Calculated properties

## SnGeSi4C4 (space group Cm, no. 8), at 12 gigapascals
HSE results
DOS near EF (about ±0.2 eV): 0.058 states/eV per atom

## Pb4Zn2S3Se3 (space group C2/m, no. 12)
HSEsol results
calculated direct band gap: 0.767 eV